Calculations on a silver atom occupying a gallium lattice site (Ag$_{\mathrm{Ga}}$) in IGZO (P2/m) (Ga and Zn ordered in rows, charge -1, spin 1/2, about Cs symmetry, nucleus: Zn with 5 O at 2.00 to 2.13 Å, 3.12 Å from the atom with the most spin, mean of 2 alike) with r2SCAN on HSE06 geometries yield an eQV_zz/h (⁶⁷Zn) of -10.5 MHz and a site spin magnetisation (Voronoi-cell integration) of -0.001 electrons.
Calculations on N on O's site next to a vacancy of Zn in wurtzite ZnO (P63mc) (charge -2, spin 1/2, about Cs symmetry, nucleus: Zn with 1 N at 1.90 Å and 3 O at 1.98 to 2.03 Å, 1.9 Å from the atom with the most spin, mean of 2 alike) with PBEsol on HSE06 geometries yield an eQV_zz/h (⁶⁷Zn) of -21.1 MHz and a site spin magnetisation (Voronoi-cell integration) of 0.022 electrons.